Calculated properties

Si(001)-(2×1):Br, neutral C atom on Si's site, A = 2.36 nm² per surface cell
functional: r2SCAN+rVV10
bond-averaged d(C–host) for C in the surface atomic layer: 1.97 angstrom
bond length averaged over all bonds from a second-atomic-layer C atom to the host lattice: 1.98 angstrom
mean length of the C atom's bonds to the host (in the third atomic layer (between the dimer rows)): 2.02 Å
mean length of the C atom's bonds to the host (in the third atomic layer (under a dimer row)): 1.99 Å
mean length of the C atom's bonds to the host (in the fourth atomic layer (between the dimer rows)): 2.02 Å
mean length of the C atom's bonds to the host (in the fourth atomic layer (under a dimer row)): 1.98 Å